First-principles data

tetragonal ordered AlP₀.₂As₀.₈ [I4̄, tetragonal] by SevenNet-0 (machine-learned potential) → formation energy per atom -0.53 eV/atom
InGaAlBN4 [Pm] by SevenNet-l3i5 (machine-learned potential) → formation energy per atom -0.50 eV/atom
SiSn [Pmma] by SevenNet-l3i5+D3(BJ) (machine-learned potential) → formation energy per atom 0.12 eV/atom
monoclinic ScIn₂Al₃Mg₃O₁₂ [Cm, monoclinic] by LAK (remark: doubtful: it includes the strain energy of another functional's geometry) → formation energy per atom -2.98 eV/atom
orthorhombic YSc₅N₆ [Cmmm, orthorhombic] by PET-MAD-S 1.6 (machine-learned potential) → formation energy per atom -2.14 eV/atom
monoclinic Si₄Ge₃C [Cm, monoclinic] by GGA-PBEsol → formation energy per atom 0.23 eV/atom
rhombohedral ordered Cd₀.₄Zn₀.₆S₀.₆Se₀.₄ [R3m, rhombohedral] by MACE-MPA-0+D3(BJ) (machine-learned potential) → formation energy per atom -0.71 eV/atom
trigonal Sc₂Ge₂S₅ [P3̄m1, trigonal] by rev-vdW-DF2 → formation energy per atom -1.28 eV/atom